We ran HSE06 on r2SCAN geometries on Zn-doped InAlP2 (P-4m2, 1.4×10²¹ cm⁻³, 12.5% of Al sites substituted) (periodically doped ordered alloy, neutral impurities, r2SCAN cell parameters from before doping, excluding SOC) (remark: not checked against measurements) and found that its dopant scattering potential for holes (rms matrix element times cell volume, between states 0.78 Å⁻¹ apart and 0.21 eV from the band edge) is 58 eV Å³.
We ran HSE06 on r2SCAN+rVV10 geometries on 2H-MoS2 (P63/mmc) with As on 1.56% of the S sites (5.8×10²⁰ cm⁻³) (bulk layered crystal, periodic array of neutral dopants, at the undoped r2SCAN+rVV10 lattice, no spin-orbit coupling) (remark: not checked against measurements) and found that its dopant scattering potential for holes (rms matrix element times cell volume, between states 0.57 Å⁻¹ apart and 0.48 eV from the band edge) is 82 eV Å³.
When beryllium-doped BAs (F-43m) with a dopant concentration of 5.7×10²⁰ atoms/cm³ (1.56% of the boron replaced) (periodically doped with neutral impurities, r2SCAN cell parameters from before doping, excluding SOC) is calculated with r2SCAN (remark: not checked against measurements), the dopant scattering potential for holes (rms matrix element times cell volume, between states 0.57 Å⁻¹ apart and 0.35 eV from the band edge) is 31 eV Å³.
We ran r2SCAN on the P-4m2 phase of GaAlAs2 with beryllium substituted for 3.12% of its aluminum atoms (3.4×10²⁰ dopants per cm³) (periodically doped ordered alloy, neutral impurities, r2SCAN cell parameters from before doping, excluding SOC) (remark: not checked against measurements) and found that its dopant scattering potential for holes (rms matrix element times cell volume, between states 0.48 Å⁻¹ apart and 0.17 eV from the band edge) is 35 eV Å³.
When InAs (F-43m) with Ca on 1.56% of the In sites (2.8×10²⁰ cm⁻³) (periodic array of neutral dopants, at the undoped r2SCAN+rVV10 lattice, no spin-orbit coupling) is calculated with r2SCAN (remark: not checked against measurements), the dopant scattering potential for holes (rms matrix element times cell volume, between states 0.45 Å⁻¹ apart and 0.17 eV from the band edge) is 29 eV Å³.
When diamond (Fd-3m structure) in which boron substitutes for 3.12% of the carbon atoms (5.5×10²¹ impurities per cubic centimeter) (periodically doped with neutral impurities, r2SCAN cell parameters from before doping, excluding SOC) is calculated with LAK on r2SCAN geometries (remark: not checked against measurements), the dopant scattering potential for holes (rms matrix element times cell volume, between states 1.25 Å⁻¹ apart and 0.82 eV from the band edge) is 58 eV Å³.